Simulation summary

compound; space group; theory; K_0 [GPa]
Ge6As2P6Se3; P31m; r2SCAN+D4; 28